DFT (PBE) run on Au [Fm-3m] finished: incompressibility = 140 GPa; vs lab value: bulk modulus = 166 GPa (298 K)
MACE-MPA-0 (machine-learned potential) run on MgZnGa4O8 [F-43m] finished: incompressibility = 164 GPa
DFT (PBEsol) run on LiGaF4 [P-43m] finished: incompressibility = 46 GPa
DFT (PBEsol) run on Mg4SnSiO8 [F-43m] finished: incompressibility = 160 GPa